First-principles data

At the r²SCAN+SOC level, orthorhombic Cu2GeSTe2(100) (space group Imm2) (8.3 Å film) shows an average DOS within approximately ±0.2 eV of the Fermi level of 0.510 states/eV per atom.

At the LDA level, the (110) surface of Ni2AgSi (space group P4/mmm) (9.7 Å film) shows an average DOS within approximately ±0.2 eV of the Fermi level of 0.406 states/eV per atom.

According to optPBE-vdW, CaLaNiCu (space group Amm2) has an average DOS within approximately ±0.2 eV of the Fermi level of 0.771 states/eV per atom and a Fermi-surface average of vF of 3.423 10⁵ m/s.

According to r2SCAN, cubic MgRhSb(110) (space group F-43m) (6.6 Å film) has an average DOS within approximately ±0.2 eV of the Fermi level of 0.510 states/eV per atom.

At the PBEsol level, orthorhombic Ba3CaMg(010) (space group Cmcm) (12.1 Å film) shows an average DOS within approximately ±0.2 eV of the Fermi level of 1.673 states/eV per atom.

According to PBEsol, a (001) film of Tm (about 8 Å thick, with Y for the outermost Tm) (remark: doubtful) has an average DOS within approximately ±0.2 eV of the Fermi level of 3.986 states/eV per atom and a spin polarisation of the electronic states near the Fermi level of -51.78 %.

According to PBEsol, hexagonal BaHfAs2 (space group P63/mmc) has an average DOS within approximately ±0.2 eV of the Fermi level of 0.197 states/eV per atom, a polycrystalline shear modulus in the Voigt-Reuss-Hill approximation of 39.07 GPa, a polycrystalline Young's modulus (Hill) of 98.83 GPa, an elastic stiffness coefficient c11 of 102.5 GPa, an elastic stiffness coefficient c12 of 45.25 GPa and an elastic stiffness coefficient c13 of 52.83 GPa.

At the r²SCAN+SOC level, tetragonal In3Te(110) (space group P4/mmm) (5.6 Å film) shows an average DOS within approximately ±0.2 eV of the Fermi level of 0.474 states/eV per atom.

At the HSE06 level, Ru4Rh5 (space group I4/mmm) shows an average DOS within approximately ±0.2 eV of the Fermi level of 0.714 states/eV per atom.

According to HSE12, tetragonal RhPdZnGa (space group P4mm) has an average DOS within approximately ±0.2 eV of the Fermi level of 0.208 states/eV per atom and a Fermi-surface average of vF of 8.777 10⁵ m/s.

At the optB88-vdW level, tetragonal TiNb3C2N2(100) (space group I4/mmm) (6.6 Å film) shows an average DOS within approximately ±0.2 eV of the Fermi level of 0.445 states/eV per atom.

According to r2SCAN, a (101) film of HfPt2 (about 13 Å thick ({301} on the underlying tetragonal axes), with Ni for the outermost Pt) has an average DOS within approximately ±0.2 eV of the Fermi level of 0.481 states/eV per atom.

According to HSE06, tetragonal RuRh4Pt4(100) (space group I4/mmm) (12.2 Å film) has an average DOS within approximately ±0.2 eV of the Fermi level of 0.842 states/eV per atom.

According to r2SCAN, the (100) surface of Sr2Mn3As2O2 (space group I4/mmm) (5.8 Å film) has an average DOS within approximately ±0.2 eV of the Fermi level of 0.486 states/eV per atom, a spin polarisation of the electronic states near the Fermi level of 8.32 % and a largest atomic spin magnetic moment of 4.073 μ_B.

According to r2SCAN, orthorhombic Hf2Ga2Al(100) (space group Fdd2) (4.7 Å film) has an average DOS within approximately ±0.2 eV of the Fermi level of 0.640 states/eV per atom.

At the HSEsol level, cubic CaPtSi(001) (space group P213) (9.5 Å film) shows an average DOS within approximately ±0.2 eV of the Fermi level of 0.454 states/eV per atom.

At the PBEsol level, orthorhombic Ir3Zn(100) (space group Imm2) (8.2 Å film) shows an average DOS within approximately ±0.2 eV of the Fermi level of 0.955 states/eV per atom.

According to r²SCAN+SOC, the (010) surface of Ta11W (space group Cmmm) (6.9 Å film) has an average DOS within approximately ±0.2 eV of the Fermi level of 1.267 states/eV per atom.

According to HSE06, tetragonal LaRhNiP2(100) (space group P4/nmm) (12.2 Å film) has an average DOS within approximately ±0.2 eV of the Fermi level of 0.261 states/eV per atom.

At the r2SCAN level, rhombohedral Ta2AlC(11-20) (space group R3m) (7.7 Å film) shows an average DOS within approximately ±0.2 eV of the Fermi level of 0.512 states/eV per atom.

At the LDA level, the (110) surface of CuAlGe (space group F-43m) (4.1 Å film) shows an average DOS within approximately ±0.2 eV of the Fermi level of 0.314 states/eV per atom.

According to r2SCAN, tetragonal CsCo2P2(100) (space group I4/mmm) (12.7 Å film) has an average DOS within approximately ±0.2 eV of the Fermi level of 0.287 states/eV per atom, a spin polarisation of the electronic states near the Fermi level of -13.84 % and a largest atomic spin magnetic moment of 1.002 μ_B.

At the BEEF-vdW level, tetragonal SrSc4Zn5 (space group P4/mmm) shows an average DOS within approximately ±0.2 eV of the Fermi level of 0.865 states/eV per atom.

According to HSE06, the (110) surface of RuCo4Ni3 (space group Pmm2) (8.1 Å film) has an average DOS within approximately ±0.2 eV of the Fermi level of 0.242 states/eV per atom, a spin polarisation of the electronic states near the Fermi level of -2.46 % and a largest atomic spin magnetic moment of 2.205 μ_B.